DFT results

* BaSr2Zn3O6 (#5), at 6 GPa: r²SCAN average volume per atom 15 Å³/atom